Within r²SCAN, NbHfCN (space group P4/mmm) is found to have a theoretical density of 10.81 g/cc, a ⟨d_NN⟩ of 2.240 Å, a unit-cell edge length a of 3.168 Å, a lattice parameter c of 4.551 Å and a mean distance d_avg of the 6 nearest atoms from the Hf site of 2.252 Å.

AgAuRb₂Te₂ (space group C2/m) was studied in r²SCAN, where its theoretical density equals 4.908 g/cc, its ⟨d_NN⟩ equals 2.993 Å, its unit-cell edge length a equals 16.49 Å, its unit-cell parameter b equals 5.326 Å, its lattice parameter c equals 5.635 Å and its conventional-cell β equals 91.43 °.

Within r²SCAN, NiScAs (space group F4̄3m) (-1% biaxial strain in the (001) plane) is found to have a theoretical density of 6.159 g/cc, a ⟨d_NN⟩ of 2.501 Å, a minimum first-shell distance around As of 2.501 Å, a maximum distance from As to its first-shell neighbors of 2.501 Å and an ε_⊥ (normal to the (001) plane) of 0.748 %.

Within r²SCAN, InGa4P5 (space group Imm2) is found to have a theoretical density of 4.284 g/cc, a ⟨d_NN⟩ of 2.376 Å, a unit-cell edge length a of 3.911 Å, a unit-cell parameter b of 19.61 Å, a lattice parameter c of 5.545 Å and a mean distance d_avg of the 4 nearest atoms from the P site of 2.401 Å.

LiCo2Si (space group Fm-3m) was studied in r²SCAN, where its theoretical density equals 6.418 g/cc, its ⟨d_NN⟩ equals 2.342 Å, its unit-cell edge length a equals 5.409 Å and its mean distance d_avg of the 8 nearest atoms from the Co site equals 2.342 Å.

Experiment gives GaCuS2 (gallite, I-42d) a density of 4.35 g/cm³ (calculated from X-ray cell). Within HSE06, GaCuS₂ (space group R3̄m) is found to have a theoretical density of 4.215 g/cc, a ⟨d_NN⟩ of 2.224 Å, a unit-cell edge length a of 3.611 Å, a lattice parameter c of 20.66 Å and a mean distance d_avg of the 4 nearest atoms from the S site of 2.378 Å.

AlTa₄Ge (space group I422) was studied in r²SCAN, where its theoretical density equals 13.53 g/cc, its ⟨d_NN⟩ equals 2.646 Å, its unit-cell edge length a equals 6.283 Å, its lattice parameter c equals 5.120 Å and its mean distance d_avg of the 10 nearest atoms from the Ge site equals 2.663 Å.

V₂TiS₃Se₃ (space group P3m1) was studied in r2SCAN+D3(BJ), where its theoretical density equals 4.597 g/cc, its ⟨d_NN⟩ equals 2.416 Å, its unit-cell edge length a equals 3.376 Å, its lattice parameter c equals 17.67 Å and its mean distance d_avg of the 6 nearest atoms from the V site equals 2.433 Å.

Ca2SnGeS4 (space group P2/m) was studied in HSE06, where its theoretical density equals 3.595 g/cc, its ⟨d_NN⟩ equals 2.829 Å, its unit-cell edge length a equals 6.965 Å, its unit-cell parameter b equals 4.016 Å, its lattice parameter c equals 6.995 Å and its conventional-cell β equals 109.3 °.

Ti6Rh2Mn3Co (space group I4mm) was studied in PBEsol, where its theoretical density equals 7.521 g/cc, its ⟨d_NN⟩ equals 2.538 Å, its unit-cell edge length a equals 4.198 Å, its lattice parameter c equals 17.96 Å, its average bond length from Co to its 8 closest atoms equals 2.554 Å and its average bond length from Mn to its 8 closest atoms equals 2.540 Å.

Within r²SCAN, RuWCN (space group Amm2) is found to have a theoretical density of 12.37 g/cc, a ⟨d_NN⟩ of 2.061 Å, a unit-cell edge length a of 2.875 Å, a unit-cell parameter b of 5.626 Å, a lattice parameter c of 10.32 Å and a mean distance d_avg of the 6 nearest atoms from the Ru site of 2.268 Å.

PbCd₅Se₄Te₂ (space group P3m1) was studied in r²SCAN, where its theoretical density equals 5.689 g/cc, its ⟨d_NN⟩ equals 2.726 Å, its unit-cell edge length a equals 4.472 Å, its lattice parameter c equals 22.59 Å and its mean distance d_avg of the 4 nearest atoms from the Pb site equals 2.954 Å.

Within r²SCAN, Si₂GeC (space group C2/m) is found to have a theoretical density of 3.810 g/cc, a ⟨d_NN⟩ of 1.956 Å, a unit-cell edge length a of 11.80 Å, a unit-cell parameter b of 3.443 Å, a lattice parameter c of 6.147 Å and a conventional-cell β of 100.6 °.

Within HSE06, MgPbSrO₂ICl (space group Cm) is found to have a theoretical density of 5.126 g/cc, a ⟨d_NN⟩ of 2.347 Å, a unit-cell edge length a of 12.05 Å, a unit-cell parameter b of 3.989 Å, a lattice parameter c of 7.981 Å and a conventional-cell β of 119.9 °.

VTiP (space group P6̄2m) was studied in PBEsol, where its theoretical density equals 5.456 g/cc, its ⟨d_NN⟩ equals 2.428 Å, its unit-cell edge length a equals 6.452 Å, its lattice parameter c equals 3.287 Å and its mean distance d_avg of the 11 nearest atoms from the Ti site equals 2.692 Å.

In the lab, NaN3 (F5_1, trigonal, R-3m) shows a density of 1.846 g/cm³. NaN3 (space group P4/mmm) was studied in r²SCAN, where its theoretical density equals 2.046 g/cc, its ⟨d_NN⟩ equals 1.550 Å, its unit-cell edge length a equals 3.191 Å, its lattice parameter c equals 5.182 Å and its mean distance d_avg of the 8 nearest atoms from the Na site equals 2.661 Å.

Sr2CaGeO (space group P4/mmm) was studied in r²SCAN, where its theoretical density equals 4.189 g/cc, its ⟨d_NN⟩ equals 2.654 Å, its average bond length from Ca to its 2 closest atoms equals 2.395 Å and its average bond length from Sr to its 2 closest atoms equals 2.508 Å.

Al₄ScN₅ (space group I4/m) was studied in HSE06, where its theoretical density equals 4.166 g/cc, its ⟨d_NN⟩ equals 1.989 Å, its unit-cell edge length a equals 6.507 Å, its lattice parameter c equals 4.198 Å and its mean distance d_avg of the 6 nearest atoms from the Al site equals 2.058 Å.

Pt₂TiS₃Se₃ (space group Cm) was studied in r2SCAN+D3(BJ), where its theoretical density equals 6.939 g/cc, its ⟨d_NN⟩ equals 2.413 Å, its unit-cell edge length a equals 18.02 Å, its unit-cell parameter b equals 3.572 Å, its lattice parameter c equals 5.736 Å and its conventional-cell β equals 91.67 °.

Within r²SCAN, Au₂CaSrP₂ (space group Imm2) is found to have a theoretical density of 7.337 g/cc, a ⟨d_NN⟩ of 2.712 Å, a unit-cell edge length a of 4.304 Å, a unit-cell parameter b of 16.45 Å, a lattice parameter c of 7.462 Å and an average bond length from Sr to its 12 closest atoms of 3.237 Å.

Within r²SCAN, GaHg₂CuTeS₃ (space group Cm) is found to have a theoretical density of 6.514 g/cc, a ⟨d_NN⟩ of 2.406 Å, a unit-cell edge length a of 8.186 Å, a unit-cell parameter b of 7.988 Å, a lattice parameter c of 7.181 Å and a conventional-cell β of 124.6 °.

Within HSE06, Zn₃CdSSe₃ (space group Cm) is found to have a theoretical density of 5.069 g/cc, a ⟨d_NN⟩ of 2.437 Å, a unit-cell edge length a of 13.47 Å, a unit-cell parameter b of 4.044 Å, a lattice parameter c of 7.055 Å and a conventional-cell β of 100.1 °.

Within r²SCAN, ScHfNi (space group P4/nmm) is found to have a theoretical density of 7.970 g/cc, a ⟨d_NN⟩ of 2.494 Å, a unit-cell edge length a of 4.377 Å, a lattice parameter c of 6.136 Å and an avg. 1NN shell distance (Sc site) of 2.465 Å.

As measured, YLiCs2Br6 (Fm-3m) has a = 11.047 Å (elpasolite (cubic K2NaAlF6 type), powder X-ray diffraction). As measured, YLiCs2Br6 (elpasolite, Fm-3m) has a density of 4.15 g/cm³ (single crystal, Ce-doped). YLiCs₂Br₆ (space group Fm3̄m) was studied in HSE06, where its theoretical density equals 4.046 g/cc, its ⟨d_NN⟩ equals 3.014 Å, its unit-cell edge length a equals 11.13 Å and its mean distance d_avg of the 6 nearest atoms from the Y site equals 2.784 Å.

Within r²SCAN, Mo₂NbW₆Ta₃ (space group Immm) is found to have a theoretical density of 16.28 g/cc, a ⟨d_NN⟩ of 2.753 Å, a unit-cell edge length a of 4.511 Å, a unit-cell parameter b of 9.081 Å, a lattice parameter c of 9.613 Å and an average bond length from Mo to its 8 closest atoms of 2.755 Å.

Within r²SCAN, TaAuF₆ (space group P4₂/mcm) is found to have a theoretical density of 6.766 g/cc, a ⟨d_NN⟩ of 1.975 Å, a unit-cell edge length a of 5.048 Å, a lattice parameter c of 9.477 Å and a mean distance d_avg of the 4 nearest atoms from the Au site of 2.440 Å.

Within PBEsol, Ba3SSe2 (space group Immm) is found to have a theoretical density of 4.881 g/cc, a ⟨d_NN⟩ of 3.219 Å, a unit-cell edge length a of 4.583 Å, a unit-cell parameter b of 6.493 Å, a lattice parameter c of 13.76 Å and a mean distance d_avg of the 6 nearest atoms from the Ba site of 3.244 Å.

Within r²SCAN, IrMoGeSi (space group Cmmm) is found to have a theoretical density of 11.58 g/cc, a ⟨d_NN⟩ of 2.600 Å, a unit-cell edge length a of 6.029 Å, a unit-cell parameter b of 12.31 Å, a lattice parameter c of 3.004 Å and a mean distance d_avg of the 13 nearest atoms from the Mo site of 2.760 Å.

Within r²SCAN, In₂YLa₅N₂ (space group I4/mmm) is found to have a theoretical density of 6.558 g/cc, a ⟨d_NN⟩ of 2.720 Å, a unit-cell edge length a of 7.250 Å, a lattice parameter c of 10.03 Å and a mean distance d_avg of the 2 nearest atoms from the Y site of 2.373 Å.

Within r²SCAN, Heusler ScPd2Sn (space group Fm-3m) (+3% uniaxial strain along [001]) is found to have a theoretical density of 8.917 g/cc, a ⟨d_NN⟩ of 2.835 Å, a minimum first-shell distance around Sn of 2.835 Å, a maximum distance from Sn to its first-shell neighbors of 2.835 Å and an average transverse strain of -1.323 %.

TaTi₂Si₃ (space group Pmmm) was studied in PBEsol, where its theoretical density equals 6.910 g/cc, its ⟨d_NN⟩ equals 2.710 Å, its unit-cell edge length a equals 2.773 Å, its unit-cell parameter b equals 3.768 Å, its lattice parameter c equals 8.302 Å and its mean distance d_avg of the 12 nearest atoms from the Si site equals 2.735 Å.

Au3VSe4 (space group P-43m) (+0.75% biaxial strain in the (110) plane) was studied in HSE06, where its theoretical density equals 7.100 g/cc, its ⟨d_NN⟩ equals 2.452 Å, its minimum first-shell distance around Se equals 2.387 Å, its maximum distance from Se to its first-shell neighbors equals 2.562 Å and its ε_⊥ (normal to the (110) plane) equals -0.672 %.